1. monoclinic CrIr2 (space group No. 12): DFT-PBEsol elastic Debye temperature 463.9 K
2. hexagonal NbC (space group No. 194): MEAM (force field) elastic Debye temperature 655.0 K; vs expt.: NbC (NaCl type, Fm-3m): Debye temperature = 637 K (298 K, diffraction, X-ray Debye-Waller factors)
3. B5NPAs3 (space group Imm2): MACE-MPA-0 (machine-learned potential) elastic Debye temperature 571.2 K
4. tetragonal Li2MgCdP2 (space group No. 115): DFT-r2SCAN elastic Debye temperature 457.1 K
5. orthorhombic TaCo (space group No. 71): PET-OMat-S (machine-learned potential) elastic Debye temperature 302.3 K
6. hexagonal NaInAsH (space group No. 186): DFT-r2SCAN elastic Debye temperature 265.5 K
7. hexagonal ScAuSn (space group No. 194): PET-MAD-S 1.6 (machine-learned potential) elastic Debye temperature 177.8 K
8. HfNi2Zn (space group P4/mmm): DFT-PBEsol elastic Debye temperature 309.3 K
9. Ti5Mg3 (space group Cmmm): DFT-PBEsol elastic Debye temperature 393.0 K
10. orthorhombic Ga2SbP (space group No. 26), on the lattice of Ga2AsP: DFT-HSE06 elastic Debye temperature 338.3 K
11. rhombohedral Cd3ZnSe4 (space group No. 160): DFT (LDA) elastic Debye temperature 184.9 K
12. rhombohedral KInBr3 (space group No. 148): DFT-r2SCAN elastic Debye temperature 117.7 K
13. trigonal AlGaN2 (space group No. 156): DFT-PBEsol elastic Debye temperature 728.9 K
14. rhombohedral TiAg (space group No. 166): EAM (force field) elastic Debye temperature 265.8 K
15. trigonal Pb3SeTe2 (space group No. 164): DFT-PBEsol elastic Debye temperature 191.6 K
16. monoclinic Sc4GeAsTe2 (space group No. 10): DFT-PBEsol elastic Debye temperature 349.3 K